First-principles data

1. BiCsSe$_{2}$ (bismuth cesium selenide) in R$\bar{3}$m: SCAN+rVV10 mean atomic volume 33.7 Å^3/atom